DFT results

compound  space group  case  method  remark  smallest-magnitude principal value of the ⁷⁵As hyperfine tensor [MHz]  principal HFCC A(⁷⁵As), intermediate in magnitude [MHz]  ⁷⁵As A-tensor principal value A3 (ordered by increasing magnitude) [MHz]
zinc-blende AsGa  #216  Ir substituting for Ga, charge 0, spin 1, about Cs symmetry, nucleus: As with 4 Ga at 2.45 to 2.46 Å, 6.19 Å from the atom with the most spin, mean of 4 alike  hybrid DFT (HSE06)  the ground state is unsure; the isotropic part lacks core polarization; in a test radical the isotropic part was over 25% off the all-electron value  27.2  27.8  37.7